Calculated properties

bare W(110), reaction Hf(NMe2)4 → C8H23HfN4* + H* (by C-H scission; Hf(NMe2)4 = tetrakis(dimethylamido)hafnium) at a full inhibitor layer of acetylacetone (enol) (bound by Hacac → C5H7O2* + ½ H2; 2.7 per nm²), less one molecule per cell,, 1.48 nm² cell by r2SCAN+rVV10 -> Bader charge of the reacting W atom at the transition state 0.23 e, Bader charge of the reacting C atom at the transition state 0.32 e, Bader charge of the reacting H atom at the transition state -0.24 e
amorphous WO3 with 4.1 × 10¹⁴ OH/cm² (model of W native oxide), reaction HfCpCl3 → Hf(C5H5)Cl2* + Cl* (HfCpCl3 = trichloro(cyclopentadienyl)hafnium), supercell area of 1.46 nm² by r2SCAN+rVV10 (remark: one patch of a glass that a learned potential made) -> Bader charge of the reacting W atom at the transition state 3.10 e, Bader charge of the reacting O atom at the transition state -1.12 e, Bader charge of the reacting Hf atom at the transition state 2.41 e, Bader charge of the reacting Cl atom at the transition state -0.60 e